DFT results

| Formula | Symmetry | Method | Remark | Maximum zone-center phonon frequency (no LO-TO splitting) [cm-1] |
|---|---|---|---|---|
| europium zinc hydride (Eu2ZnH6) | P-3m1 | MACE-MPA-0 (machine-learned potential) | without LO-TO splitting | 1229 |